## Ni₂PdSi (space group I4/mcm)
PBE results
V/N: 12.2 A^3/atom

## KS₄SiY (space group P2₁)
HSE06 results
calculated E_gap: 3.82 eV

## GePtTe (space group P2₁3)
HSE06 results
calculated E_gap: 0.53 eV

## BaNiSi₃ (space group I4mm)
r2SCAN with spin-orbit coupling results
average band spin splitting at the Fermi energy calculated with r2SCAN: 21 meV